Task: estimate the r2SCAN meta-GGA result for orthorhombic Ga₆Fe₆Zr [Immm, no. 71].
Answer: maximum local magnetic moment 2.56 μB, saturation magnetisation μ_0M_s 0.90 T, abs((N_↑ − N_↓)/(N_↑ + N_↓)) at EF 42 % and ferromagnetic stabilization energy relative to the lowest competing magnetic order 25 meV per magnetic atom

Task: estimate the r2SCAN meta-GGA result for MgCoGa [Pnma].
Answer: maximum local magnetic moment 1.21 μB, saturation magnetisation μ_0M_s 0.00 T, abs((N_↑ − N_↓)/(N_↑ + N_↓)) at EF 0.0 % and ferromagnetic stabilization energy relative to the lowest competing magnetic order -72.2 meV per magnetic atom

Q: What does DFT (PBEsol) give for antiperovskite SnCo₃C?
A: The maximum local magnetic moment is 0.47 μB, the saturation magnetisation μ_0M_s is 0.31 T, the abs((N_↑ − N_↓)/(N_↑ + N_↓)) at EF is 19 % and the ferromagnetic stabilization energy relative to the lowest competing magnetic order is 11 meV per magnetic atom.

Task: estimate the r2SCAN meta-GGA result for monoclinic CuBiF₆ [P2₁/c, no. 14].
Answer: maximum local magnetic moment 1.17 μB, saturation magnetisation μ_0M_s 0.00 T and ferromagnetic stabilization energy relative to the lowest competing magnetic order -49 meV per magnetic atom

Task: estimate the r2SCAN meta-GGA result for kaliochalcite (KCu₂H₃O₁₀S₂).
Answer: maximum local magnetic moment 0.71 μB, saturation magnetisation μ_0M_s 0.00 T and ferromagnetic stabilization energy relative to the lowest competing magnetic order -2 meV per magnetic atom

Task: estimate the r2SCAN meta-GGA result for orthorhombic Hg₄Cr₃Cs₃Sb₅ [Amm2, no. 38].
Answer: maximum local magnetic moment 3.05 μB, saturation magnetisation μ_0M_s 0.00 T, abs((N_↑ − N_↓)/(N_↑ + N_↓)) at EF 0.0 % and ferromagnetic stabilization energy relative to the lowest competing magnetic order -147 meV per magnetic atom

Q: What does r2SCAN+U give for KCoF4 [P21/m]?
A: The maximum local magnetic moment is 3.06 μB, the saturation magnetisation μ_0M_s is 0.00 T and the ferromagnetic stabilization energy relative to the lowest competing magnetic order is -131.3 meV per magnetic atom.

Task: estimate the DFT (PBE) result for orthorhombic Mn₆Na₅As₆ [Cmm2, no. 35].
Answer: maximum local magnetic moment 3.27 μB, saturation magnetisation μ_0M_s 0.00 T, abs((N_↑ − N_↓)/(N_↑ + N_↓)) at EF 0.0 % and ferromagnetic stabilization energy relative to the lowest competing magnetic order -287 meV per magnetic atom

Q: What does r2SCAN meta-GGA give for cubic Cu₃SrO₄ [Pm3̄n, no. 223]?
A: The maximum local magnetic moment is 0.51 μB, the saturation magnetisation μ_0M_s is 0.00 T and the ferromagnetic stabilization energy relative to the lowest competing magnetic order is -44 meV per magnetic atom.

Task: estimate the r2SCAN meta-GGA result for NaFe(CN2)2 [Pnnm].
Answer: maximum local magnetic moment 3.82 μB, saturation magnetisation μ_0M_s 0.00 T and ferromagnetic stabilization energy relative to the lowest competing magnetic order -98 meV per magnetic atom

Q: What does r2SCAN meta-GGA give for hexagonal PtY₆As₂ [P6̄2m, no. 189]?
A: The maximum local magnetic moment is 0.40 μB, the saturation magnetisation μ_0M_s is 0.23 T, the abs((N_↑ − N_↓)/(N_↑ + N_↓)) at EF is 56 % and the ferromagnetic stabilization energy relative to the lowest competing magnetic order is 24.4 meV per magnetic atom.

In the lab, BaCoF4 (Cmc21) shows an ordered moment of 3.4 μB (for Co, 4.7 K).
Q: What does r2SCAN meta-GGA give for BaCoF4 [I-42m]?
A: The maximum local magnetic moment is 2.48 μB, the saturation magnetisation μ_0M_s is 0.00 T and the ferromagnetic stabilization energy relative to the lowest competing magnetic order is -2 meV per magnetic atom.

Q: What does r2SCAN+U+rVV10 give for cubic TiCl₂ [Fd3̄m, no. 227]?
A: The maximum local magnetic moment is 1.54 μB, the saturation magnetisation μ_0M_s is 0.00 T and the ferromagnetic stabilization energy relative to the lowest competing magnetic order is -34 meV per magnetic atom.

Q: What does r2SCAN+rVV10 give for tetragonal FeYN₂ [I4̄2d, no. 122]?
A: The maximum local magnetic moment is 3.28 μB, the saturation magnetisation μ_0M_s is 0.00 T and the ferromagnetic stabilization energy relative to the lowest competing magnetic order is -374 meV per magnetic atom.

Q: What does r2SCAN meta-GGA give for BiCuCr2O6 [Imm2]?
A: The maximum local magnetic moment is 2.09 μB, the saturation magnetisation μ_0M_s is 0.45 T, the abs((N_↑ − N_↓)/(N_↑ + N_↓)) at EF is 100 % and the ferromagnetic stabilization energy relative to the lowest competing magnetic order is 57 meV per magnetic atom.

Task: estimate the r2SCAN meta-GGA result for monoclinic AgCuSe₂O₆ [P2₁/c, no. 14].
Answer: maximum local magnetic moment 0.71 μB, saturation magnetisation μ_0M_s 0.18 T and ferromagnetic stabilization energy relative to the lowest competing magnetic order 9 meV per magnetic atom

Q: What does r2SCAN meta-GGA give for monoclinic IrBiLaO₆ [Pc, no. 7]?
A: The maximum local magnetic moment is 1.04 μB, the saturation magnetisation μ_0M_s is 0.00 T and the ferromagnetic stabilization energy relative to the lowest competing magnetic order is -49 meV per magnetic atom.

Q: What does r2SCAN meta-GGA give for Mn3C [Pnma] (remark: the magnetic order is undecided)?
A: The maximum local magnetic moment is 2.86 μB, the saturation magnetisation μ_0M_s is 0.73 T and the abs((N_↑ − N_↓)/(N_↑ + N_↓)) at EF is 18 %.

Q: What does DFT (PBE) give for tetragonal Au₉Cr₃La₂ [P4̄m2, no. 115]?
A: The maximum local magnetic moment is 3.49 μB, the saturation magnetisation μ_0M_s is 0.17 T, the abs((N_↑ − N_↓)/(N_↑ + N_↓)) at EF is 7 % and the ferromagnetic stabilization energy relative to the lowest competing magnetic order is -243 meV per magnetic atom.

Task: estimate the HSE06 hybrid DFT result for tetragonal VBa₂Si₂O₇Br [P4bm, no. 100].
Answer: maximum local magnetic moment 1.51 μB, saturation magnetisation μ_0M_s 0.00 T and ferromagnetic stabilization energy relative to the lowest competing magnetic order -5 meV per magnetic atom

Q: What does r2SCAN+rVV10 give for hexagonal Sn₆Fe₆Zr [P6/mmm, no. 191]?
A: The maximum local magnetic moment is 2.69 μB, the saturation magnetisation μ_0M_s is 0.00 T, the abs((N_↑ − N_↓)/(N_↑ + N_↓)) at EF is 0.0 % and the ferromagnetic stabilization energy relative to the lowest competing magnetic order is -9 meV per magnetic atom.

Q: What does r2SCAN meta-GGA give for Fe2MnSb [Cmcm]?
A: The maximum local magnetic moment is 3.46 μB, the saturation magnetisation μ_0M_s is 1.73 T, the abs((N_↑ − N_↓)/(N_↑ + N_↓)) at EF is 36 % and the ferromagnetic stabilization energy relative to the lowest competing magnetic order is 22 meV per magnetic atom.

Q: What does r2SCAN+U give for trigonal CoSrTeO₆ [P312, no. 149] (remark: the magnetic order is undecided)?
A: The maximum local magnetic moment is 0.94 μB, the saturation magnetisation μ_0M_s is 0.00 T and the ferromagnetic stabilization energy relative to the lowest competing magnetic order is 0.0 meV per magnetic atom.

Task: estimate the r2SCAN meta-GGA result for monoclinic MoEuO₃N [Cc, no. 9].
Answer: maximum local magnetic moment 6.05 μB, saturation magnetisation μ_0M_s 0.89 T and ferromagnetic stabilization energy relative to the lowest competing magnetic order 3 meV per magnetic atom